Calculated properties

Compound & System & Functional & Remark & Result \\
\hline
pristine TiN(100) & reaction [C5H7O2]* + Mo(C6H6)2 → [C5H7O2]Mo(C6H6)* + C6H6 at a full inhibitor layer of acetylacetone (enol) (bound by Hacac → C5H7O2* + ½ H2; 3.4 per nm²), less one molecule per cell,, 1.78 nm² supercell, gas pressure 10 Pa & transition-state theory on optB88-vdW//r2SCAN+rVV10 & not checked against measurements; from a constrained structure, not a true saddle; the top may be a constrained point on the way into the layer; with estimated vibrations & log10(k_rev/s⁻¹) at 250 °C 3.4 \\
clean (110) surface of molybdenum & reaction Mo(C6H6)2 → C12H11Mo* + H* (by C-H scission), 1.12 nm² supercell, gas pressure 10 Pa & transition-state theory on rev-vdW-DF2//r2SCAN+rVV10 & this method missed its lab check on sticking probabilities; crowded by its periodic images & log10(k_rev/s⁻¹) at 250 °C 3.7 \\
clean (110) surface of tungsten & reaction Hf(NEtMe)4 → C12H31HfN4* + H* (by C-H scission; Hf(NEtMe)4 = tetrakis(ethylmethylamido)hafnium) at a full inhibitor layer of acetylacetone (enol) (bound by Hacac → C5H7O2* + ½ H2; 2.7 per nm²), less one molecule per cell,, 1.48 nm² supercell, gas pressure 10 Pa & transition-state theory on optB88-vdW//r2SCAN+rVV10 & not checked against measurements; an unconfirmed saddle; other bonds change too; with estimated vibrations & log10(k_rev/s⁻¹) at 250 °C 3.8 \\
amorphous HfO₂ with 6.7 OH per 100 Å² of surface & reaction O-H* + Ru(tmm)(CO)3 → O-Ru(CO)3(tmm·H)* (Ru(tmm)(CO)3 = tricarbonyl(trimethylenemethane)ruthenium) at a full inhibitor layer of butylphosphonic acid (bound by BuPO3H2 + OH* → PC4H10O3* + H2O; 3.3 per nm²), less one molecule per cell,, 1.19 nm² supercell, gas pressure 10 Pa & transition-state theory on HSE06-D3(BJ)//r2SCAN+rVV10 & not checked against measurements; a product has no bond to the surface, and might desorb; from a constrained structure, not a true saddle; one patch of a glass that a learned potential made; the true top may be higher; with estimated vibrations & log10(k_rev/s⁻¹) at 250 °C 5.1 \\
clean (0001) surface of ruthenium & reaction HfCp(NMe2)3 → C11H22HfN3* + H* (by C-H scission; HfCp(NMe2)3 = (cyclopentadienyl)tris(dimethylamido)hafnium) at a full inhibitor layer of C6H6 (bound by C6H6 → C6H6*; 2.5 per nm²), 1.57 nm² supercell, gas pressure 10 Pa & transition-state theory on rev-vdW-DF2//r2SCAN+rVV10 & not checked against measurements; includes a rearrangement of the surface; the inhibitors move aside, over an unknown barrier; with estimated vibrations & log10(k_rev/s⁻¹) at 250 °C 6.3 \\
bare Cu(111) & reaction HfCp(NMe2)3 → C11H22HfN3* + H* (by C-H scission; HfCp(NMe2)3 = (cyclopentadienyl)tris(dimethylamido)hafnium) at a full inhibitor layer of 3-hexyne (bound by hexyne → C6H9* + ½ H2; 2.7 per nm²), 1.48 nm² cell, gas at 10 Pa & transition-state theory on optB88-vdW//r2SCAN+rVV10 & not checked against measurements; a product has no bond to the surface, and might desorb; an unconfirmed saddle; the inhibitors move aside, over an unknown barrier; with estimated vibrations & log10(k_rev/s⁻¹) at 250 °C 10.6 \\
amorphous SiO₂ with 4.1 OH per 100 Å² of surface & reaction O-H* + Hf(OtBu)4 → O-Hf(OtBu)3* + tBuOH (Hf(OtBu)4 = tetrakis(tert-butoxo)hafnium) at a full inhibitor layer of bis(dimethylamino)dimethylsilane (bound by SiMe2(NMe2)2 + H* → SiC4H12N* + C2H7N; 2.1 per nm²), 1.45 nm² supercell, gas pressure 10 Pa & transition-state theory on rev-vdW-DF2//r2SCAN+rVV10 & not checked against measurements; one patch of a glass that a learned potential made; the slab has a lower form; with estimated vibrations & log10(k_rev/s⁻¹) at 250 °C 6.9; log10 of the reactive uptake coefficient at 250 °C -20.3 \\